DFT results

We ran r2SCAN on LiN$_{2}$W (P6$_{3}$/mmc) and found that its least plasma energy over polarisations is 2.82 eV, its ratio of the second-greatest to the greatest of the three principal plasma energies is 1, its share of sunlight that a flat surface absorbs is 65 %, its transmittance of daylight through a film 10 nm thick is 82 %, its plasmonic quality −ε1/ε2 at 633 nm is 0.00 and its reflectance at 633 nm is 11 %.